Computed values

Formula, Symmetry, Case, Theory, Remark, Surface energy per unit area [J m-2], measured
beta-gallium nitride, -, "(110) face, film 6.4 angstroms in thickness", DFT-PBE, -, 1.7, -
MgZnTe2, #160, "(11-20) face, film 4.4 angstroms in thickness", PET-OMat-S (machine-learned potential), -, 0.2, -
NaHFCl, #160, "(11-20) face, film 4.1 angstroms in thickness", PW91, doubtful: it includes the strain energy of another functional's geometry, 0.1, -
zincblende indium phosphide, #216, "(110) face, film 8.4 angstroms in thickness", DFT-PBEsol, doubtful: it includes the strain energy of another functional's geometry, 0.7, "surface energy 0.86 J/m² ((110) face, fracture surface energy)"
B1 magnesium oxide, -, "(110) face, film 10.5 angstroms in thickness", DFT-PBEsol, doubtful: it includes the strain energy of another functional's geometry, 2.5, MgO (Fm-3m): surface energy 1.2 J/m² (experimental)
fluorite-type titanium hydride, -, "(110) face, film 7.7 angstroms in thickness", PET-OMAD-S (machine-learned potential), -, 1.8, -
L12 MnNi3, #221, "(111) face, film 6.2 angstroms in thickness", DFT-PBE, -, 2.1, -
Hf2W2N5, #12, "(010) face, film 4.3 angstroms in thickness", DFT-PBEsol, -, 1.4, -